Calculated properties

Q: What does r2SCAN give for Ti2SiC in P63/mmc?
A: The formation energy per atom is -0.86 eV/atom.

Task: estimate the r2SCAN result for EuHfF$_7$ in P2$_1$.
Answer: formation energy per atom -4.05 eV/atom

Q: What does r2SCAN give for Li$_2$CdGe in P4/nmm?
A: The formation energy per atom is -0.27 eV/atom.

Task: estimate the r2SCAN result for Ag$_2$ZnSiO$_4$ in Pc.
Answer: formation energy per atom -1.60 eV/atom

Task: estimate the r2SCAN+U+rVV10 result for FeSb$_3$O$_6$ in R3c.
Answer: formation energy per atom -1.43 eV/atom

Q: What does r2SCAN+U give for MnFeO(PO$_4$) in P4$_1$22?
A: The formation energy per atom is -2.18 eV/atom.

Q: What does r2SCAN give for Zn$_2$Co$_3$IrS$_8$ in R$\bar{3}$m?
A: The formation energy per atom is -0.64 eV/atom.

Q: What does r2SCAN+U give for Fe2Ti2O7 in Cc?
A: The formation energy per atom is -2.51 eV/atom.

Q: What does r2SCAN give for full-Heusler Fe$_2$HfSi?
A: The formation energy per atom is -0.33 eV/atom.

Task: estimate the SCAN result for K2NaZrSeBrF4 in I4mm.
Answer: formation energy per atom -2.88 eV/atom

Q: What does r2SCAN give for BaCrHfO$_6$ in P$\bar{1}$ (no spin)?
A: The formation energy per atom is -2.92 eV/atom.

Task: estimate the r2SCAN+U+rVV10 result for Ni$_2$ZrRuCl$_{12}$ in P2/c.
Answer: formation energy per atom -1.25 eV/atom

Task: estimate the r2SCAN+U result for Fe$_2$WO$_6$ in Pbcn.
Answer: formation energy per atom -1.91 eV/atom

Task: estimate the r2SCAN+rVV10 result for ordered ZnZr$_{0.5}$Ti$_{0.5}$Te$_3$ in Pm.
Answer: formation energy per atom -0.74 eV/atom

Q: What does r2SCAN give for ZrNbMn3Ga in P-3m1?
A: The formation energy per atom is -0.24 eV/atom.

Task: estimate the r2SCAN+rVV10 result for W3S7 in P63cm.
Answer: formation energy per atom -0.69 eV/atom

Q: What does r2SCAN give for SrGa$_2$Ge$_2$O$_8$ in P2$_1$/c?
A: The formation energy per atom is -2.21 eV/atom.

Q: What does r2SCAN+rVV10 give for LaSi3As5 in P21?
A: The formation energy per atom is -0.45 eV/atom.

Q: What does r2SCAN give for NiZn$_2$Al in Pm?
A: The formation energy per atom is -0.31 eV/atom.

Q: What does vdW-DF3-opt2 give for Rb$_2$ScSbSe$_4$ in R$\bar{3}$m?
A: The formation energy per atom is -1.16 eV/atom.

Q: What does r2SCAN+rVV10 give for Ge$_2$MoO$_7$ in P2$_1$?
A: The formation energy per atom is -1.94 eV/atom.

Task: estimate the r2SCAN result for Ti$_3$Ag$_2$Ge$_3$ in Cmcm.
Answer: formation energy per atom -0.43 eV/atom

Task: estimate the r2SCAN+U result for dimolybdenum trioxide (Mo$_2$O$_3$) in Immm.
Answer: formation energy per atom -1.84 eV/atom

Task: estimate the r2SCAN result for CaCoCH in P4$_2$/mmc.
Answer: formation energy per atom -0.01 eV/atom